First-principles data

formula	case	functional	smallest-magnitude principal value of the ¹³C hyperfine tensor [MHz]	intermediate-magnitude principal value of the ¹³C hyperfine tensor [MHz]	largest-magnitude principal component of the carbon-13 HFC tensor [MHz]	core-polarization contribution to the ¹³C isotropic hyperfine coupling constant [MHz]
zinc blende SiC	N in an interstitial position, 3C polytype, charge 0, spin 1/2, about C2v symmetry, nucleus: C with 4 Si at 1.85 to 1.89 Å, 2.79 Å from the atom with the most spin, mean of 4 alike	HSE	13.4	13.6	21.4	-2.16